Simulation summary

[SiO(C2H2O3)(OH)2]2− in water (tetrahedral, singlet, ligand bound by 1 alcohol O; ligand, in any protonation state: glycolate) was studied in B3LYP-D4/C-PCM with no outer waters, where its bond length from Si to the ligand's alcohol O equals 1.681 Å, its Si–O_oxo distance equals 1.572 Å, its min. bond length (Si-OH) equals 1.663 Å and its longest Si–O(hydroxide) bond length equals 1.672 Å.